Simulation summary

r2SCAN meta-GGA gives B₄HfMn (Cmmm, No. 65) a ΔH_f of -0.67 eV/atom.

r²SCAN+rVV10 gives KB2F7 (C2) a ΔH_f of -3.16 eV/atom.

r2SCAN meta-GGA gives Pb₂Pd₃S₂ (I2₁3, No. 199) a ΔH_f of -0.48 eV/atom.

r2SCAN meta-GGA predicts that O₆RbTeV (P4₁, No. 76) has a ΔH_f of -1.86 eV/atom.

r2SCAN meta-GGA gives O₄Tl₃V (P6₃, No. 173) a ΔH_f of -1.69 eV/atom.

HSE06 hybrid DFT gives KNbO₆W (Ima2, No. 46) a ΔH_f of -2.43 eV/atom.

DFT (PBEsol) predicts that MgNa₂Pb (P6₃/mmc, No. 194) has a ΔH_f of -0.16 eV/atom.

r2SCAN meta-GGA predicts that CaP₂PaPt₂ (P3̄m1, No. 164) has a ΔH_f of -1.28 eV/atom.

r²SCAN+rVV10 predicts that ClFSn (Pnma, No. 62) has a ΔH_f of -1.84 eV/atom.

r2SCAN meta-GGA gives LaPtPb (P-62m) a ΔH_f of -1.01 eV/atom.

r2SCAN meta-GGA predicts that beta-Eu₂O₄Si has a ΔH_f of -3.23 eV/atom.

r2SCAN meta-GGA gives CdI₂O₆ (P2₁, No. 4) a ΔH_f of -0.58 eV/atom.

r2SCAN meta-GGA predicts that B₄Ti₂V (Imm2, No. 44) has a ΔH_f of -1.00 eV/atom.

r2SCAN meta-GGA gives Na₃O₄Ta (C2/m, No. 12) a ΔH_f of -2.48 eV/atom.

r2SCAN meta-GGA gives O₁₆Sn₃Sr₈Ti (Immm, No. 71) a ΔH_f of -2.81 eV/atom.

HSE06 hybrid DFT gives GeLa₂MgO₆ (R3̄, No. 148) a ΔH_f of -2.95 eV/atom.